| Compound | System | Theory | Remark | Result |
|---|---|---|---|---|
| reaction MoO(acac)2* → MoO(acac)* + acac* on Mo(321) | acac: acetylacetonate | optB88-vdW//rev-vdW-DF2 | this method puts whole depositions too far uphill | reaction energy with each species adsorbed separately -1.39 eV |
| the 180° domain wall on (31-40) in wurtzite AlN | an IDB* with a kink every 3½ cells, whose step moves those kinks, at +2% biaxial strain across the polar axis | LDA on r2SCAN+rVV10 geometries | not checked against measurements | areal energy density of the domain wall 264.8 mJ/m²; Peierls energy barrier for one-step translation of the whole domain wall 112.3 mJ/m² |